Relaxed structures from a DFT study of AlCl3 adsorbed on Al-terminated NiAl(100)

They can include metastable forms and reference structures, such as a clean host or a free molecule. Learned potentials proposed many of the starting structures, and made any amorphous part.

A slab (Al49Cl3Ni36), relaxed in rev-vdW-DF2 with the first 48 atoms held:
88
Lattice="10.3862 0 0 -3.9947 9.5872 0 0 0 25" pbc="T T F"
Al 1.997 0.4 6
Al 5.992 1.198 6
Al -0.399 1.997 6
Al 3.595 2.796 6
Al 7.59 3.595 6
Al 1.198 4.394 6
Al 5.193 5.193 6
Al -1.198 5.992 6
Al 2.796 6.791 6
Al 6.791 7.59 6
Al 0.399 8.389 6
Al 4.394 9.188 6
Ni 0 0 7.44
Ni 3.995 0.799 7.44
Ni 7.989 1.598 7.44
Ni 1.598 2.397 7.44
Ni 5.593 3.196 7.44
Ni -0.799 3.995 7.44
Ni 3.196 4.794 7.44
Ni 7.19 5.593 7.44
Ni 0.799 6.392 7.44
Ni 4.794 7.19 7.44
Ni -1.598 7.989 7.44
Ni 2.397 8.788 7.44
Al 1.997 0.4 8.881
Al 5.992 1.198 8.881
Al -0.399 1.997 8.881
Al 3.595 2.796 8.881
Al 7.59 3.595 8.881
Al 1.198 4.394 8.881
Al 5.193 5.193 8.881
Al -1.198 5.992 8.881
Al 2.796 6.791 8.881
Al 6.791 7.59 8.881
Al 0.399 8.389 8.881
Al 4.394 9.188 8.881
Ni 0 0 10.321
Ni 3.995 0.799 10.321
Ni 7.989 1.598 10.321
Ni 1.598 2.397 10.321
Ni 5.593 3.196 10.321
Ni -0.799 3.995 10.321
Ni 3.196 4.794 10.321
Ni 7.19 5.593 10.321
Ni 0.799 6.392 10.321
Ni 4.794 7.19 10.321
Ni -1.598 7.989 10.321
Ni 2.397 8.788 10.321
Al 1.993 0.399 11.765
Al 5.975 1.188 11.786
Al -0.407 1.995 11.763
Al 3.595 2.78 11.758
Al 7.59 3.584 11.768
Al 1.201 4.377 11.751
Al 5.194 5.203 11.754
Al -1.194 6.008 11.758
Al 2.806 6.805 11.763
Al 6.795 7.594 11.782
Al 0.412 8.395 11.786
Al 4.388 9.198 11.772
Ni 5.581 3.219 13.207
Ni -0.797 4.03 13.2
Ni 3.196 4.782 13.174
Ni 7.199 5.584 13.224
Ni 0.831 6.355 13.205
Ni 3.931 0.79 13.308
Ni 7.944 1.579 13.306
Ni 1.613 2.371 13.273
Ni 4.804 7.225 13.262
Ni -1.596 8.019 13.276
Ni 2.439 8.79 13.326
Ni 6.39 9.575 13.286
Al -0.422 2.051 14.529
Al 5.928 1.225 14.618
Al 3.607 2.838 14.597
Al 7.583 3.614 14.612
Al 1.209 4.379 14.603
Al 5.177 5.198 14.59
Al -1.17 5.997 14.598
Al 2.812 6.739 14.593
Al 0.428 8.343 14.604
Al 1.959 0.395 14.673
Al 6.814 7.503 14.671
Al 4.421 9.198 14.675
Cl 1.778 0.461 17.014
Cl 4.574 9.314 17.016
Al 6.67 8.215 17.081
Cl 6.831 7.439 19.043

A slab (Al49Cl3Ni36), relaxed in rev-vdW-DF2 with the first 48 atoms held:
88
Lattice="10.3862 0 0 -3.9947 9.5872 0 0 0 25" pbc="T T F"
Al 1.997 0.4 6
Al 5.992 1.198 6
Al -0.399 1.997 6
Al 3.595 2.796 6
Al 7.59 3.595 6
Al 1.198 4.394 6
Al 5.193 5.193 6
Al -1.198 5.992 6
Al 2.796 6.791 6
Al 6.791 7.59 6
Al 0.399 8.389 6
Al 4.394 9.188 6
Ni 0 0 7.44
Ni 3.995 0.799 7.44
Ni 7.989 1.598 7.44
Ni 1.598 2.397 7.44
Ni 5.593 3.196 7.44
Ni -0.799 3.995 7.44
Ni 3.196 4.794 7.44
Ni 7.19 5.593 7.44
Ni 0.799 6.392 7.44
Ni 4.794 7.19 7.44
Ni -1.598 7.989 7.44
Ni 2.397 8.788 7.44
Al 1.997 0.4 8.881
Al 5.992 1.198 8.881
Al -0.399 1.997 8.881
Al 3.595 2.796 8.881
Al 7.59 3.595 8.881
Al 1.198 4.394 8.881
Al 5.193 5.193 8.881
Al -1.198 5.992 8.881
Al 2.796 6.791 8.881
Al 6.791 7.59 8.881
Al 0.399 8.389 8.881
Al 4.394 9.188 8.881
Ni 0 0 10.321
Ni 3.995 0.799 10.321
Ni 7.989 1.598 10.321
Ni 1.598 2.397 10.321
Ni 5.593 3.196 10.321
Ni -0.799 3.995 10.321
Ni 3.196 4.794 10.321
Ni 7.19 5.593 10.321
Ni 0.799 6.392 10.321
Ni 4.794 7.19 10.321
Ni -1.598 7.989 10.321
Ni 2.397 8.788 10.321
Al 2.003 0.406 11.784
Al 5.975 1.212 11.765
Al -0.41 1.984 11.762
Al 3.591 2.789 11.784
Al 7.587 3.578 11.757
Al 1.207 4.409 11.762
Al 5.201 5.172 11.762
Al -1.184 6.002 11.757
Al 2.796 6.797 11.77
Al 6.814 7.591 11.762
Al 0.381 8.399 11.765
Al 4.388 9.185 11.77
Ni 1.542 2.434 13.247
Ni -0.779 3.981 13.192
Ni 3.21 4.807 13.232
Ni 7.216 5.576 13.181
Ni 4.814 7.177 13.165
Ni 2.361 8.812 13.217
Ni 6.385 9.569 13.232
Ni 4.004 0.793 13.338
Ni 7.954 1.549 13.267
Ni 5.595 3.191 13.312
Ni 0.831 6.443 13.267
Ni -1.592 7.989 13.312
Al 1.96 0.431 14.606
Al -0.444 1.982 14.599
Al 3.551 2.819 14.606
Al 7.629 3.611 14.565
Al 1.196 4.441 14.599
Al 5.221 5.215 14.618
Al -1.198 5.95 14.565
Al 6.782 7.556 14.618
Al 6.002 1.216 14.651
Al 2.874 6.795 14.665
Al 0.387 8.373 14.652
Al 4.421 9.115 14.665
Cl 6.284 1.207 16.947
Cl 0.503 8.118 16.948
Al 2.907 8.448 16.862
Cl 3.57 8.008 18.826

A slab (Al49Cl3Ni36), relaxed in rev-vdW-DF2 with the first 48 atoms held:
88
Lattice="10.3862 0 0 -3.9947 9.5872 0 0 0 25" pbc="T T F"
Al 1.997 0.4 6
Al 5.992 1.198 6
Al -0.399 1.997 6
Al 3.595 2.796 6
Al 7.59 3.595 6
Al 1.198 4.394 6
Al 5.193 5.193 6
Al -1.198 5.992 6
Al 2.796 6.791 6
Al 6.791 7.59 6
Al 0.399 8.389 6
Al 4.394 9.188 6
Ni 0 0 7.44
Ni 3.995 0.799 7.44
Ni 7.989 1.598 7.44
Ni 1.598 2.397 7.44
Ni 5.593 3.196 7.44
Ni -0.799 3.995 7.44
Ni 3.196 4.794 7.44
Ni 7.19 5.593 7.44
Ni 0.799 6.392 7.44
Ni 4.794 7.19 7.44
Ni -1.598 7.989 7.44
Ni 2.397 8.788 7.44
Al 1.997 0.4 8.881
Al 5.992 1.198 8.881
Al -0.399 1.997 8.881
Al 3.595 2.796 8.881
Al 7.59 3.595 8.881
Al 1.198 4.394 8.881
Al 5.193 5.193 8.881
Al -1.198 5.992 8.881
Al 2.796 6.791 8.881
Al 6.791 7.59 8.881
Al 0.399 8.389 8.881
Al 4.394 9.188 8.881
Ni 0 0 10.321
Ni 3.995 0.799 10.321
Ni 7.989 1.598 10.321
Ni 1.598 2.397 10.321
Ni 5.593 3.196 10.321
Ni -0.799 3.995 10.321
Ni 3.196 4.794 10.321
Ni 7.19 5.593 10.321
Ni 0.799 6.392 10.321
Ni 4.794 7.19 10.321
Ni -1.598 7.989 10.321
Ni 2.397 8.788 10.321
Al 7.589 3.586 11.748
Al -1.205 5.991 11.748
Al 6.782 7.592 11.745
Al 2.016 0.409 11.762
Al 5.992 1.181 11.777
Al -0.402 1.991 11.767
Al 3.585 2.789 11.763
Al 1.213 4.404 11.757
Al 5.185 5.188 11.774
Al 2.795 6.806 11.79
Al 0.413 8.414 11.777
Al 4.385 9.174 11.781
Ni 5.573 3.171 13.233
Ni -0.781 4 13.194
Ni 7.165 5.609 13.183
Ni 0.748 6.427 13.211
Ni -1.599 7.981 13.193
Ni -3.967 9.564 13.175
Ni 4.008 0.83 13.346
Ni 7.97 1.6 13.284
Ni 1.586 2.408 13.279
Ni 3.235 4.788 13.273
Ni 4.813 7.142 13.301
Ni 2.412 8.81 13.367
Al 7.621 3.652 14.536
Al 1.973 0.369 14.583
Al -0.402 1.984 14.606
Al 3.541 2.817 14.627
Al 1.17 4.447 14.554
Al -1.235 5.99 14.603
Al 2.772 6.767 14.619
Al 6.821 7.593 14.604
Al 0.366 8.381 14.62
Al 4.47 9.174 14.601
Al 6.014 1.233 14.671
Al 5.253 5.175 14.731
Cl 6.308 1.734 16.946
Cl 3.26 2.942 16.962
Al 5.377 3.96 17.014
Cl 5.792 4.548 19.006

A slab (Al49Cl3Ni36), relaxed in rev-vdW-DF2 with the first 48 atoms held:
88
Lattice="10.3862 0 0 -3.9947 9.5872 0 0 0 25" pbc="T T F"
Al 1.997 0.4 6
Al 5.992 1.198 6
Al -0.399 1.997 6
Al 3.595 2.796 6
Al 7.59 3.595 6
Al 1.198 4.394 6
Al 5.193 5.193 6
Al -1.198 5.992 6
Al 2.796 6.791 6
Al 6.791 7.59 6
Al 0.399 8.389 6
Al 4.394 9.188 6
Ni 0 0 7.44
Ni 3.995 0.799 7.44
Ni 7.989 1.598 7.44
Ni 1.598 2.397 7.44
Ni 5.593 3.196 7.44
Ni -0.799 3.995 7.44
Ni 3.196 4.794 7.44
Ni 7.19 5.593 7.44
Ni 0.799 6.392 7.44
Ni 4.794 7.19 7.44
Ni -1.598 7.989 7.44
Ni 2.397 8.788 7.44
Al 1.997 0.4 8.881
Al 5.992 1.198 8.881
Al -0.399 1.997 8.881
Al 3.595 2.796 8.881
Al 7.59 3.595 8.881
Al 1.198 4.394 8.881
Al 5.193 5.193 8.881
Al -1.198 5.992 8.881
Al 2.796 6.791 8.881
Al 6.791 7.59 8.881
Al 0.399 8.389 8.881
Al 4.394 9.188 8.881
Ni 0 0 10.321
Ni 3.995 0.799 10.321
Ni 7.989 1.598 10.321
Ni 1.598 2.397 10.321
Ni 5.593 3.196 10.321
Ni -0.799 3.995 10.321
Ni 3.196 4.794 10.321
Ni 7.19 5.593 10.321
Ni 0.799 6.392 10.321
Ni 4.794 7.19 10.321
Ni -1.598 7.989 10.321
Ni 2.397 8.788 10.321
Al 2.004 0.421 11.743
Al 5.987 1.211 11.748
Al -0.376 2.02 11.748
Al 6.77 7.572 11.738
Al 4.387 9.17 11.735
Al 3.593 2.835 11.802
Al 7.592 3.605 11.763
Al 1.229 4.403 11.808
Al 5.15 5.177 11.833
Al -1.183 5.984 11.76
Al 2.796 6.75 11.794
Al 0.396 8.373 11.757
Ni 8.024 1.603 13.135
Ni -3.989 9.573 13.127
Ni 4.001 0.781 13.207
Ni 7.203 5.596 13.185
Ni -1.654 8.002 13.162
Ni 2.39 8.792 13.201
Ni 1.61 2.418 13.311
Ni 5.59 3.208 13.3
Ni -0.785 4.003 13.29
Ni 0.794 6.384 13.318
Ni 4.769 7.166 13.27
Ni 3.25 4.794 13.752
Al 4.438 9.231 14.534
Al 1.95 0.362 14.569
Al 6.069 1.164 14.552
Al -0.413 1.938 14.576
Al 7.625 3.557 14.619
Al -1.253 6.046 14.586
Al 2.756 6.962 14.645
Al 6.775 7.627 14.596
Al 0.33 8.419 14.583
Al 3.639 2.613 14.652
Al 1.11 4.38 14.695
Al 5.433 5.24 14.815
Al 3.467 4.847 16.384
Cl 3.825 2.541 16.978
Cl 1.188 4.392 17.017
Cl 2.911 7.116 16.97
